With r2SCAN+rVV10, we obtain for one NH3 molecule in amorphous TiSi2O6 (at one cell's bottleneck, in a ring of 3 Ti, 3 Si and 6 O atoms, centred 1.84 Å from the nearest atom of the undisturbed glass, closest contact H to O 2.00 Å) (remark: a learned potential made the glass) a length of the diffusive jump over the energy barrier of 4.2 Å, a maximum host-atom displacement between the endpoints of the migration step of 0.4 Å, a diffusion barrier of that individual hop from its less stable site, with coarser settings of 0.67 eV and a diffusion barrier of that individual hop from its more stable site, with coarser settings of 1.02 eV.
Calculations on one HF molecule in glassy As2Se3 (one amorphous cell, at the diffusion path's bottleneck, nearest atom 2.54 Å from its center in the gas-free matrix, minimum penetrant–matrix distance H–Se 2.44 Å) with r2SCAN+rVV10 (remark: a learned potential made the glass) yield a length of the diffusive jump over the energy barrier of 3.8 Å, a maximum host-atom displacement between the endpoints of the migration step of 0.4 Å, a diffusion barrier of that individual hop from its less stable site, with coarser settings of 0.17 eV and a diffusion barrier of that individual hop from its more stable site, with coarser settings of 0.44 eV.
With r2SCAN+rVV10, we obtain for one triplet O2 molecule in amorphous Ta2O5 (at one cell's bottleneck, in a ring of 6 Ta and 6 O atoms, centred 1.22 Å from the nearest atom of the undisturbed glass, closest contact O to O 2.34 Å) (remark: a learned potential made the glass; bonds of the glass change; the search can miss sites where the gas takes an electron or reacts) a length of the diffusive jump over the energy barrier of 1.4 Å, a maximum host-atom displacement between the endpoints of the migration step of 1.0 Å, a diffusion barrier of that individual hop from its less stable site, with coarser settings of 0.12 eV and a diffusion barrier of that individual hop from its more stable site, with coarser settings of 0.43 eV.
Calculations on one N2 molecule in glassy Ga2O3 (one amorphous cell, at the diffusion path's bottleneck, nearest atom 1.81 Å from its center in the gas-free matrix, minimum penetrant–matrix distance N–O 2.26 Å) with r2SCAN+rVV10 (remark: a learned potential made the glass; bonds of the glass change; for the intact gas, which may also react with the glass; the barrier is only a lower bound for its path) yield a length of the diffusive jump over the energy barrier of 0.8 Å, a maximum host-atom displacement between the endpoints of the migration step of 0.7 Å, a diffusion barrier of that individual hop from its less stable site, with coarser settings of 0.46 eV and a diffusion barrier of that individual hop from its more stable site, with coarser settings of 1.06 eV.